amorphous Ga-Zn oxide (Ga:Zn = 5:1), O atom (bonded to 2 Ga and 1 Zn; 2.37 Å from the defect) at interstitial H (charge -1; as H on metal; nearest metals Zn at 1.7 Å, Ga at 1.7 Å, Zn at 2.5 Å, Ga at 2.9 Å and Ga at 3.1 Å)
functional: LAK on r²SCAN geometries
remark: such values missed their lab check; a learned potential made the glass; usually not the lowest form at this charge
quadrupole coupling C_Q of ¹⁷O: 5.43 MHz

CH$_3$C(CH)NH$_2$* → CH$_3$C(C)NH$_2$* + H* on Co/Si-terminated CoSi$_2$(110)
functional: optB88-vdW//rev-vdW-DF2
remark: the same calculation in rev-vdW-DF2 missed its lab check
activation barrier from the adsorbed reactant: 1.28 eV